Formula  Space group  Case  Method  Remark  Result
gas-phase reaction Cr(CO)5(CNMe) → Cr(CO)4(CNMe) + CO  -  CNMe: methyl isocyanide  a collision-limit estimate on CCSD(T)//PBE0-D3(BJ)  not checked against measurements; the program warned about an electronic state  log10 of an upper bound on the high-pressure rate constant in s⁻¹ (200 °C) 0.3; log10 of an upper bound on the high-pressure rate constant in s⁻¹ (300 °C) 3.7; log10 of an upper bound on the high-pressure rate constant in s⁻¹ (400 °C) 6.0
zinc-blende SiGe  -  Ge vacancy (VGe), an ordered alloy, charge -1, spin 1/2, about Cs symmetry, nucleus: Si with 3 Ge at 2.42 to 2.47 Å, 3.33 Å from the atom with the most spin  DD-PBE0 on HSE06 geometries  a lower, rearranged state exists; the state is in doubt; the ground state is unsure; the isotropic part lacks core polarization  isotropic ²⁹Si hyperfine coupling a -325 MHz; axial ²⁹Si hyperfine coupling b (A∥ = a + 2b) -16.5 MHz
Σ17 (334)/[1-10] symmetric tilt GB in B1-MgO  -  -  DFT (r2SCAN)  not checked against measurements  grain boundary energy 2.310 J/m²; excess volume per area 0.40 Å
gas-phase reaction Al(CH3CH(CH3)O)(CH3)2 + HOSiH2OSiH2OH → Al(OSiH2OSiH2OH)(CH3CH(CH3)O)(CH3) + CH4  -  path: direct proton transfer from the second OH; second reactant: a molecular model of a pair of neighbouring silanols; surface modeled: silica  ωB97X-D3(BJ)  -  transition-state entropy at 298 K and 1 bar (relative to the separated reactants, singlet path, step 2 of 2) -215.9 J/(mol K); zero-point contribution to the transition-state enthalpy (relative to the separated reactants, singlet path, step 2 of 2) 1.7 kJ/mol
BuSH adsorbed on bare RuAl(110)  -  coverage 1.00 per nm², intact  r²SCAN+rVV10  at best metastable, as a reacted form is lower in r2SCAN+rVV10  shortest bond from adsorbate S to surface Ru 2.29 Å; largest change in S-C bond length on adsorption 0.030 Å; largest change in C-H bond length on adsorption 0.024 Å; largest change in S-H bond length on adsorption 0.019 Å
dissociative electron ionisation of an isolated WBr2 molecule giving neutral WBr, Br⁺ and 2 outgoing electrons  -  -  ωB97M-V//ωB97X-D3(BJ)  not checked against measurements  thermochemical threshold energy at 0 K 15.56 eV
HCHO on Si(100)-(2×1) with each dimer atom capped by a single Cl  -  coverage 0.85 per nm², reacted: its O on 1 Si, its C on 1 Si, inserted into a surface bond, and in the surface 1 Si-Si bond opened  r²SCAN+rVV10  not checked against measurements; other products may be lower  reactive adsorption energy from the gas (negative if exothermic) -1.34 eV
InGaZnO4 (indium gallium zinc oxide)  P2/m  Se-on-O substitution (SeO), Ga and Zn in ordered rows, +4 charge state, oxygen site bonded to 1 Ga at 1.94 Å and 3 In at 2.21–2.23 Å  DFT (r2SCAN)  -  Bader charge of O (one atom 2.1 Å from the defect's centre) -1.16 e; Bader charge of O (one atom 2.5 Å from the defect's centre, the lower in value of 2 sorts there) -1.23 e; Bader charge of O (one atom 2.5 Å from the defect's centre, the higher in value of 2 sorts there) -1.12 e; Bader charge of Ga (one atom 2.5 Å from the defect's centre) 1.87 e; Bader charge of In (one atom 2.6 Å from the defect's centre) 1.82 e; Bader charge of In (one atom 2.7 Å from the defect's centre) 1.89 e
gas-phase reaction ZrCpI3 → ZrCpI2 + I  -  -  r²SCAN-D4//PBE0-D3(BJ)  not checked against measurements  bond dissociation enthalpy at 298 K 308.7 kJ/mol
amorphous Hf2Si2O5N2  -  reaction Hf-O + H2O → Hf-OH + H-O of one molecule with one Hf-O bond, mean over 3 typical bonds  r²SCAN+rVV10  this method missed its lab check on reaction energies; a learned potential made the glass; the search is unsure in glasses with a metal; many such bonds gave no path; at some sites the attacked bond doesn't fully break  reaction energy (from the free gas and the empty glass, negative if favourable) 0.35 eV
amorphous In-Ga-Zn-O (In:Ga:Zn = 2:1:1)  -  O atom (bonded to 2 In and 2 Zn; 3.53 Å from the defect) at an O vacancy (charge +2; the missing O was bonded to 2 In and 2 Zn; nearest metals Zn at 2.2 Å, Zn at 2.4 Å, In at 2.5 Å, In at 2.7 Å and Ga at 2.9 Å)  DFT (r2SCAN)  such values missed their lab check; a learned potential made the glass; includes a lasting rearrangement of the glass  quadrupole coupling C_Q of ¹⁷O -2.43 MHz; field-gradient asymmetry η 0.76
gaseous BH2F  -  name: fluoroborane  B2GP-PLYP-D3(BJ)//ωB97X-D3(BJ)  -  vertical ionization energy 12.62 eV; adiabatic ionization energy 11.84 eV
Al2O3(0001) (α phase, clean surface)  -  Ti atom (bonded to 4 O, and to 3 O of the surface) of intact adsorbed Ti(OiPr)4, areal coverage of 0.73 per square nanometer  r²SCAN ΔSCF on r²SCAN+rVV10 geometries  not checked against measurements; less sure, as electrons probably drifted into a level that the hole pulls down; less sure for a transition metal in a compound  core-level Ti 2p3/2 binding-energy shift (relative to Ti bonded to 4 O in gaseous Ti(OiPr)4) 1.12 eV; final-state (screening) part of the Ti 2p3/2 shift (relative to Ti bonded to 4 O in gaseous Ti(OiPr)4) -1.68 eV
the reaction CH3OH* → CH3O* + H* on Si-terminated Mo3Si(110)  -  -  RPBE//rev-vdW-DF2  not checked against measurements  reaction energy (each species adsorbed separately) -0.29 eV
substrate-free Hf0.5Zr0.5O2 film 8 cation layers thick, cut parallel to the (011) plane of the monoclinic P21/c crystal  -  38 Å² in-plane cell with alternate Hf and Zr layers, 1 O removed and 1 NH substituted at each of the two surfaces  one-shot HSE06 on r²SCAN+rVV10 orbitals and geometries  not checked against measurements; sensitive to the arrangement of H  change in ionisation energy from the bare film (from the bulk band edge, mean of both faces) 0.05 eV
β-Ga2O3 (C2/m) with Cl on 1.67% of the O sites (9.5×10²⁰ cm⁻³)  -  periodic array of neutral dopants, site beside 3 Ga (1 of them tetrahedral), at the undoped r2SCAN lattice, no spin-orbit coupling  LAK on r²SCAN geometries  not checked against measurements  shift of the valence band edge on doping (aligned at the host's cores) -0.006 eV; spectral weight kept by the valence band edge 96 %; share of the valence band edge on Cl 1.2 %; shift of the conduction band edge on doping (aligned at the host's cores) 0.006 eV; spectral weight kept by the conduction band edge 99 %; share of the conduction band edge on Cl 0.8 %
Ge(100)-(2×1), with one H on each dimer atom  -  cell's unreacted Ge-H bonds (3, held in place) around the step Ge-H* + Hf(NEtMe)4 → Ge-Hf(NEtMe)3* + HNEtMe, 1.3 nm² cell  PBEsol Born charges  not checked against measurements; rough, from few k-points  summed infrared intensity of their stretches (before the step, field normal to the surface) 77 km/mol
two-atom system of uncharged F and In in free space  -  lowest-lying state found, measured from the free-atom dissociation limit  scalar-relativistic r²SCAN  not checked against measurements  interaction energy (1.1 Å apart) 42.79 eV; interaction energy (1.2 Å apart) 23.88 eV; interaction energy (1.3 Å apart) 11.86 eV; interaction energy (1.4 Å apart) 4.395 eV; interaction energy (1.5 Å apart) -0.145 eV; interaction energy (1.6 Å apart) -2.835 eV
TiN(111) covered by 2/3 ML O + 1/3 ML OH, both on the N sites that continue the bulk lattice  -  surface O atom (bonded to 3 Ti; 0.1 Å below the surface's top heavy atom; one of 8 alike)  r²SCAN on r²SCAN+rVV10 geometries  an idealized termination  Bader charge of O (ground state) -1.21 e; Bader charge of O (with the core hole, counting its charge) -0.80 e
bare molybdenum(110)  -  reaction MoOCl4 → MoCl4* + O* at a full inhibitor layer of 3-hexyne (bound by hexyne → C6H9* + ½ H2; 3.3 per nm²), surface cell area 1.54 nm²  optB88-vdW//r²SCAN+rVV10  not checked against measurements  reaction energy (from the separated reactants to the adsorbed products) -1.89 eV
superlattice of alternating (111) layers of rock-salt SrO and BaO  -  period of 2 + 1 cation planes, relaxed to zero stress, P-3m1, pseudocubic frame with a ≤ b ≤ c  DFT-PBEsol  the same calculation in r2SCAN+rVV10 missed its lab check  soft-mode frequency along a 152 cm-1; soft-mode frequency along b 152 cm-1; soft-mode frequency along c 152 cm-1; soft-mode share of the ionic permittivity along a 0.13; soft-mode share of the ionic permittivity along b 0.13; soft-mode share of the ionic permittivity along c 0.13
the gas-phase dissociation GaMeF → GaMe + F  -  -  B2GP-PLYP-D3(BJ)//ωB97X-D3(BJ)  not checked against measurements  bond dissociation energy at 0 K 4.05 eV
OH-covered Cu2O(100) (5.6 bridging OH per nm²), a model for native Cu oxide  -  (1-ethyl-1,4-cyclohexadiene)(ethylbenzene)ruthenium adsorbed, surface cell area 1.43 nm²  r²SCAN+rVV10  not checked against measurements; crowded by its periodic images  molecular adsorption energy (negative if bound) -1.21 eV
AlH(CH3)2Br* decomposition to AlH(CH3)Br* + CH3* on an Al-terminated γ-TiAl(110) slab  -  -  r²SCAN+rVV10//rev-vdW-DF2  this method puts whole depositions too far uphill; a bond is so stretched that an adsorbate may be little more than its pieces; the slab's lower magnetic state isn't used  reaction energy (each species adsorbed separately) 0.15 eV
HfO2:Ti (Pca2₁, Ti on 6.25% of cation sites)  -  ε_xx = ε_yy = +3% referred to the polar phase's (001) plane, this phase's own lowest-energy orientation, one SQS realization, Hf30Ti2O64  r²SCAN+rVV10  -  effective coordination number of Ti 5.5; mean bond length of Ti 1.980 Å; effective coordination number of Hf 6.4; mean bond length of Hf 2.131 Å; effective coordination number of O 3.2; mean bond length of O 2.120 Å
Ru  P63/mmc  under a constant hydrostatic tension of 2 GPa, in tension along [0001], other stresses relaxed, stress and strain counted from the hydrostatic state  DFT (r2SCAN)  -  transverse strain (along [2-1-10], at 1% tensile strain) -0.2 %; transverse strain (along [2-1-10], at 2.5% tensile strain) -0.5 %; transverse strain (along [2-1-10], at 5% tensile strain) -1.0 %
amorphous In-Ga-Zn-O (In:Ga:Zn = 5:1:3)  -  O atom (bonded to 1 In, 1 Ga and 1 Zn; 3.51 Å from the defect) at an O vacancy (charge 0; the missing O was bonded to 4 In; nearest metals In at 1.8 Å, In at 2.2 Å, In at 2.3 Å, In at 2.5 Å and In at 3.7 Å)  HSE06 on r²SCAN geometries  such values missed their lab check; a learned potential made the glass  quadrupole coupling C_Q of ¹⁷O 5.50 MHz
α-cristobalite SiO2(101) slab with single (Q3) silanols at a coverage of 4.9 nm⁻²  -  surface O atom (bonded to Si, and to Si of the adsorbate; level with the adsorbate-free surface's top heavy atom) beside the adsorbed product of the step O-SiMe2(NMe2)* + H → O-SiMe2(NMeCH2)* + H2 (earlier: SiMe2(NMe2)2 binds at O-H and loses NMe2 as HNMe2), areal coverage of 0.61 per square nanometer  PBEsol ΔSCF on r²SCAN+rVV10 geometries  its lab check passed, but had no case like this; the product may have lower forms  core-level O 1s binding energy (from the vacuum level of the adsorbate-free surface, calibrated to one measured line) 537.67 eV; core-level O 1s binding-energy shift (relative to the substrate's own line) -0.27 eV
F in place of one Pd atom 4.5 Å below the Pd(111) surface  -  -  r²SCAN+rVV10 on rescaled rev-vdW-DF2 geometries  the same calculation in rev-vdW-DF2 missed its lab check on pure metals  substitution energy (F taken from gaseous HF minus ½ H2, Pd returned to solid Pd) 2.57 eV
antimony interstitial in hydrogenated SiCN glass, 39 at.% hydrogen  -  q = +1 e, Fermi level in mid-gap, arithmetic mean over the global-minimum sites of the cells  PBEsol on r²SCAN geometries  not checked against measurements; the glass is a bond-switching model; the glass settled further in some cells  solution energy (against bulk Sb) 2.25 eV; solution energy (against a free Sb atom) -0.85 eV
Ni  Fm-3m  Ru on Ni's site next to a vacancy of Ni, in the lowest form on its migration path  DFT-PBEsol  -  local moment on the solute 0.7 μB; change in the total moment from the defect 0.2 μB
ε1-Cu3Ge  Pmmn  with the a axis shorter than b  RPBE  not checked against measurements  product ρλ of resistivity and mean free path (constant mean free path, along a) 9.06 ×10⁻¹⁶ Ω m²; product ρλ of resistivity and mean free path (constant mean free path, along b) 9.72 ×10⁻¹⁶ Ω m²; product ρλ of resistivity and mean free path (constant mean free path, along c) 12.1 ×10⁻¹⁶ Ω m²; product ρλ of resistivity and mean free path (constant mean free path, averaged over directions) 10.1 ×10⁻¹⁶ Ω m²